We ran rev-vdW-DF2//r2SCAN+rVV10 on the reaction H(g) → H(surface) on initially clean Ge(100)-p(2×2) with buckled dimers after adsorption of 9.4 H atoms per nm² (1.28 nm² cell) (remark: r2SCAN+rVV10 missed its lab check on metals; a rebuilt layer, which a real surface needn't reach) and found that its mean energy of reaction for building up this coverage from zero is -2.71 eV.
When the reaction O(surface) + 2 HF(g) → 2 F(surface) + H2O(g) on initially bare amorphous InGaZnO4, after replacing 0.9 O per nm² by 2 F each (1.16 nm² cell) is calculated with rev-vdW-DF2//r2SCAN+rVV10 (remark: not checked against measurements; one patch of a glass that a learned potential made), the mean energy of reaction for building up this coverage from zero is -1.75 eV.
When the reaction HCl(g) → Cl(surface) + 1/2 H2(g) on initially unpassivated copper (110) surface with chlorine adsorbed to an areal density of 2.8 atoms/nm² (0.72 nm² cell) is calculated with rev-vdW-DF2//r2SCAN+rVV10 (remark: r2SCAN+rVV10 missed its lab check), the mean energy of reaction for building up this coverage from zero is -1.34 eV.
When the reaction HF(g) → HF(surface, split or whole) on OH-terminated a-Ta$_2$O$_5$ with 4.7 HF/nm² adsorbed (rearranged structure) (1.27 nm² cell) is calculated with rev-vdW-DF2//r2SCAN+rVV10 (remark: not checked against measurements; a rebuilt layer, which a real surface needn't reach; one patch of a glass that a learned potential made), the mean energy of reaction for building up this coverage from zero is -1.16 eV and the mean reaction energy between 3.1 nm⁻² and this coverage is -0.84 eV.